Calculated properties

[hybrid DFT (HSE06)] Zn₂CdSeTe₂ in No. 119: formation energy = -0.66 eV per atom
[DFT (r2SCAN)] Y4Cu3AgSn2 in Cm: formation energy = -0.50 eV per atom
[rVV10] MoZrSe₃Te in No. 156: formation energy = -0.67 eV per atom
[DFT (PBEsol)] titanium molybdenum phosphide (TiMoP) in No. 59: formation energy = -0.82 eV per atom
[DFT (PBEsol)] In2Si2O7 in Fd-3m: formation energy = -2.26 eV per atom
[MS-B86bl] Ca2SnF8 in C2/m: formation energy = -3.13 eV per atom
[PET-MAD-S 1.6 (machine-learned potential)] barium strontium platinum iodide (BaSrPtI) in No. 11: formation energy = -1.38 eV per atom
[DFT (PBEsol)] Al₂NP in No. 31: formation energy = -0.77 eV per atom
[hybrid DFT (HSE06)] SrNiZnGa in R3m: formation energy = -0.31 eV per atom
[hybrid DFT (HSE06)] intermetallic VMoIrAu in No. 47: formation energy = -0.09 eV per atom
[r2SCAN+SOC] Ru₃Sc₃BP₂ in No. 189 (remark: doubtful: it includes the strain energy of another functional's geometry): formation energy = -1.16 eV per atom
[PET-OMat-S (machine-learned potential)] Ta₅As₂P₃ in No. 187: formation energy = -0.76 eV per atom